First-principles data

According to harmonic transition-state theory on r2SCAN+rVV10//rev-vdW-DF2, Al(CH$_2$CHCH$_2$)(CH$_3$)$_2$(a) → Al(CH$_3$)$_2$(a) + CH$_2$CHCH$_2$(a), CoAl(110), Al/Co termination (remark: the same calculation in rev-vdW-DF2 missed its lab check on barriers; only an estimate, as no saddle converged; the slab's lower magnetic state isn't used) has a lg(k$_{rev}$/s⁻¹) at 300 °C, site-normalised, unit coverages of 11.6 and a log10 of the reaction probability per gas-surface collision at 300 °C of 0.0.

At the r2SCAN level, an O atom (bonded to 2 In and 2 Ga; 2.71 Å from the defect) at an O vacancy (charge 0; the missing O was bonded to 3 In and 1 Zn; nearest metals In at 1.5 Å, In at 2.0 Å, In at 2.4 Å, Zn at 2.5 Å and Zn at 3.1 Å) in amorphous InGaZnO$_4$ (remark: such values missed their lab check; a learned potential made the glass) shows an electric quadrupole coupling constant C_Q of the O-17 nucleus of 2.07 MHz and a quadrupolar asymmetry parameter η$_Q$ of 0.34.

According to HSE06 on r2SCAN+rVV10 geometries, a slab model of the tetragonal Hf$_{0.5}$Zr$_{0.5}$O$_2$ (112) surface (P42/nmc, free-standing, 8 cation layers) (alternating Hf/Zr planes, NH replacing O at a coverage of 3 per 37 Å² per side, indexed to a 3.6 × 3.6 × 5.2 Å cell) (remark: not checked against measurements; sensitive to the arrangement of H) has an unsigned vacuum potential jump ΔV$_{vac}$ between opposite faces of 0.00 eV.

According to r2SCAN, a Ga atom (bonded to 4 O; 3.00 Å from the defect) at an O vacancy holding one H (charge -1; as H on metal; the missing O was bonded to 2 In and 2 Ga; nearest metals Ga at 2.0 Å, In at 2.1 Å, In at 2.2 Å, Ga at 2.2 Å and In at 3.5 Å) in amorphous In-Ga-Zn oxide (In:Ga:Zn = 3:2:1) (remark: such values missed their lab check; a learned potential made the glass; metals trap two of the electrons, and in HSE06 such forms are almost never as stable as charge +1) has a NQCC C_Q for Ga-71 of -14.6 MHz and a quadrupolar asymmetry parameter η$_Q$ of 0.73.

At the CCSD(T)//ωB97X-D3(BJ) level, gaseous Si(vinyl)F (name: fluoro(vinyl)silicon) (remark: not checked against measurements) shows an ionisation energy (vertical) of 9.18 eV, an AIE of 8.81 eV, an EA_v of 0.42 eV, an electron affinity (adiabatic) of 0.70 eV and an anion vertical detachment energy of 0.80 eV.

According to transition-state theory on rev-vdW-DF2//r2SCAN+rVV10, the reaction OH* + PhSH → SPh* + H2O (PhSH = benzenethiol) on SiOCH, modeled as methylated amorphous SiO$_2$ with 2.8 Si-CH$_3$ and 1.4 OH per nm² (1.45 nm² supercell, gas pressure 10 Pa) (remark: not checked against measurements; one patch of a glass that a learned potential made; the slab may have a lower form) has an Arrhenius activation energy for desorption of the gaseous product at 250 °C of 0.21 eV and a log10(k$_{des}$/s⁻¹) of the gaseous product at 250 °C of 12.3.

According to ωB97X-D3(BJ), the gas-phase reaction Hf(CH3)2Cp2 + HOSiH2OSiH2OH → Hf(OSiH2OSiH2OH)(CH3)2Cp + CpH (second reactant: a molecular model of a pair of neighbouring silanols; surface modeled: silica) has a H-C distance (new bond, second product) of 1.11 Å and a Mayer bond order of the new H-C bond in the second product of 0.92.

According to DD-PBE0, an O vacancy holding two H in amorphous In-Ga-Zn oxide (In:Ga:Zn = 1:1:2) (8 sampled sites that can trap electrons, Fermi level at the conduction band minimum) (remark: a learned potential made the glass; not checked against measurements) has a share of sites most stable in charge state 0 of 62 % and a share of sites most stable in charge state +2 of 38 %.

At the r2SCAN + Boltzmann transport with electron-phonon scattering level, LiTl [Pm-3m] (remark: this method missed its lab check; the phonons aren't converged) shows an intrinsic (phonon-limited) resistivity ρ at 295 K of 12.0 μΩ-cm and an electron mean free path at 295 K, ρλ/ρ$_{ph}$ of 7.21 nm.

At the rev-vdW-DF2 level, a layer of atomic carbon adsorbed on silicon-terminated TiSi(210) (cell axes ordered b < c < a) (A = 0.97 nm²) (remark: not checked against measurements; the surface itself rearranges; at best metastable in rev-vdW-DF2) shows an average formation energy per adsorbate with respect to CH$_4$ and H$_2$ gases, 10.3 adsorbates/nm² of 2.18 eV.

At the r2SCAN level, Cl in an interstitial position ($\mathrm{Cl_{i}}$) in cubic RhAl [Pm$\bar{3}$m] (most favorable position, Cl surrounded by 2 Al and 4 Rh atoms) shows a lowest of the three local vibrational mode energies of Cl (host atoms fixed) of 37 meV, a second-lowest of the three local vibrational mode energies of Cl (host atoms fixed) of 47 meV and an energy of the highest of the three local vibrational modes of Cl in a frozen host lattice of 53 meV.

According to scalar-relativistic PBE0, a pair of neutral Os and Pb atoms in vacuum (lowest-lying state found, measured from the free-atom dissociation limit) (remark: not checked against measurements; lacks spin-orbit coupling, which matters here) has a pair potential V(r) at r = 2 Å of 1.669 eV, a pair potential V(r) at r = 2.2 Å of -1.644 eV and a pair potential V(r) at r = 2.4 Å of -2.664 eV.

According to a collision-limit estimate on ωB97M(2)//PBE0-D3(BJ), the gas-phase reaction MnCp(CO)2(PMe3) → MnCp(CO)(PMe3) + CO (remark: not checked against measurements; far from the other functionals) has an upper-bound log10 k(p→∞) at 200 °C, with k in s⁻¹ of -15.6, an upper-bound log10 k(p→∞) at 300 °C, with k in s⁻¹ of -9.5 and an upper-bound log10 k(p→∞) at 400 °C, with k in s⁻¹ of -5.1.

According to ωB97M-V//ωB97X-D3(BJ), dissociative electron attachment to gas-phase OF producing O⁻ and F (remark: not checked against measurements) has a thermochemical threshold E$_{th}$(0 K) of 0.82 eV.

According to r2SCAN-D4/SMD//B3LYP-D4 with no outer waters, the aqueous conversion of [Ge(C2H3O2)(C2H4O2)(OH)3] (trigonal bipyramidal, singlet, ligand bound by 2 carboxyl O, protonated at carboxyl O) to [Ge(C2H3O2)2(OH)2] (octahedral, singlet, ligand bound by 4 carboxyl O) (balanced by liquid water; ligand, in any protonation state: acetate) (remark: not checked against measurements) has a standard ΔG at 25 °C of 8.7 kJ/mol.

At the HSE06 level, C incorporated on the O sublattice ($\mathrm{C_{O}}$) in orthorhombic HfO$_2$ [Pca2$_1$] (charge +1, spin 1/2, on the O site with 4 Hf at a mean 2.18 Å, about C1 symmetry, nucleus: O with 3 Hf at 2.04 to 2.22 Å, 2.56 Å from the atom with the most spin) (remark: the electron may be partly the host's own) shows a ¹⁷O HFC principal value A$_{ii}$ (lowest in magnitude) of -14.3 MHz, an oxygen-17 hyperfine interaction tensor eigenvalue with the middle absolute value of -14.5 MHz, a ¹⁷O A-tensor eigenvalue of largest magnitude of -34.3 MHz and a core-polarization contribution to the ¹⁷O isotropic hyperfine coupling constant of 4.97 MHz.